lautite (CuAsS), neutral Cu_{As}, 24-atom simulation cell
functional: r2SCAN
average displacement of first-nearest-neighbor atoms away from the defect site: 0.029 Å
maximum change in position of a host atom: 0.204 Å

CoCuAl₂ (P4/mmm), neutral Va_{Al}, 32-atom simulation cell
functional: PBEsol
average displacement of first-nearest-neighbor atoms away from the defect site: -0.040 Å
maximum change in position of a host atom: 0.135 Å

zinc silicon nitride (ZnSiN₂) (R3m), neutral Va_{Zn}, 28-atom simulation cell
functional: PBEsol
average displacement of first-nearest-neighbor atoms away from the defect site: -0.034 Å
maximum change in position of a host atom: 0.096 Å

B3 aluminum arsenide, neutral Va_{As}, 32-atom simulation cell
functional: r2SCAN
average displacement of first-nearest-neighbor atoms away from the defect site: -0.195 Å
maximum change in position of a host atom: 0.195 Å

ordered Si₂.₅Ge₀.₅C₂ (Cm), neutral Va_{C} (site 3 of 4), 30-atom simulation cell
functional: PBE
average displacement of first-nearest-neighbor atoms away from the defect site: -0.144 Å
maximum change in position of a host atom: 0.581 Å

cobalt aluminum oxide spinel, neutral Va_{Al}, 28-atom simulation cell
functional: PBEsol
average displacement of first-nearest-neighbor atoms away from the defect site: 0.185 Å
maximum change in position of a host atom: 0.221 Å

ReTcO₆ (P4/mmm), neutral Re_{Tc}, 32-atom simulation cell
functional: PBEsol
average displacement of first-nearest-neighbor atoms away from the defect site: 0.002 Å
maximum change in position of a host atom: 0.021 Å

Li₄AlTaO₆ (Amm2), neutral Va_{Li} (5-fold site), 36-atom simulation cell
functional: PBEsol
average displacement of first-nearest-neighbor atoms away from the defect site: 0.106 Å
maximum change in position of a host atom: 0.185 Å

A15 niobium-germanium, neutral Va_{Nb}, 32-atom simulation cell
functional: PBEsol
average displacement of first-nearest-neighbor atoms away from the defect site: 0.001 Å
maximum change in position of a host atom: 0.196 Å

Ga₂Al₂SiO₈ (C2/m), neutral Va_{O} (next to 1 Ga and 2 Si), 26-atom simulation cell
functional: PBEsol
average displacement of first-nearest-neighbor atoms away from the defect site: -0.085 Å
maximum change in position of a host atom: 0.421 Å

ordered PbSe₀.₅Te₀.₅ (P1), neutral Pb_{Se} (site 2 of 3), 24-atom simulation cell
functional: r2SCAN
average displacement of first-nearest-neighbor atoms away from the defect site: 0.065 Å
maximum change in position of a host atom: 0.120 Å

Si₄C₃Ge (P-43m), neutral Va_{C}, 64-atom simulation cell
functional: PBE
average displacement of first-nearest-neighbor atoms away from the defect site: 0.044 Å
maximum change in position of a host atom: 0.340 Å